Q: What does r2SCAN+rVV10 give for a loss peak (mostly the O-H stretch of weakly hydrogen-bonded OH bonded to Si; the higher in wavenumber of 2 such) in the infrared difference spectrum (after less before, reacting groups only, field normal to the surface, 20 cm-1 line width) of the step O-HfI3* + H2O → O-HfI2(OH)* + HI (earlier: HfI4 binds at O-H and loses I as HI) on α-cristobalite SiO<sub>2</sub>(101) with a single-silanol density of 4.9 nm⁻² (1.6 nm² per periodic cell) (remark: such values missed their lab check in r2SCAN+rVV10; the product may have lower forms)?
A: The ω<sub>harm</sub> is 3780 cm-1.